We ran rigid-ion Morse (force field) on monoclinic ZrO2 (P21/c) (-1.5% biaxial strain in the (010) plane, other dimensions held) and found that its elastic strain energy is 6.418 meV per atom and its average in-plane stress (σ_xx + σ_yy)/2 (tensile > 0) is -6.163 GPa.
We ran Stillinger-Weber (force field) on Cd2SSe (R3m) (+3% biaxial strain in the (0001) plane, other dimensions held) and found that its elastic strain energy is 19.90 meV per atom and its average in-plane stress (σ_xx + σ_yy)/2 (tensile > 0) is 3.839 GPa.
We ran DFT (PBE) on m-HfO2 (+2% [010] uniaxial strain, lateral dimensions fixed) and found that its elastic strain energy is 5.289 meV per atom and its applied uniaxial stress (σ > 0 for tension) is 7.320 GPa.
When Sr2ZrTiO6 (I4/m) ((110) in-plane biaxial strain of -3%) is calculated with rigid-ion Morse (force field), the elastic strain energy is 25.76 meV per atom and the average in-plane stress (σ_xx + σ_yy)/2 (tensile > 0) is -11.13 GPa.